| Compound | System | Theory | Density of states at the Fermi level [states/eV per atom] | Spin polarisation near the Fermi level [%] | Largest spin moment on one atom [μB] |
|---|---|---|---|---|---|
| cobalt (Co) | (111)-cut slab, about 10 Å thick, with Fe for the outermost Co | PBEsol | 1.527 | -65.32 | 2.303 |